Simulation summary

At the r2SCAN meta-GGA level, urusovite CuAlO(AsO4) shows a distance between the nearest arsenic and oxygen atoms of 1.68 Å, a distance between the nearest aluminum and oxygen atoms of 1.75 Å and a distance between the nearest copper and oxygen atoms of 1.95 Å.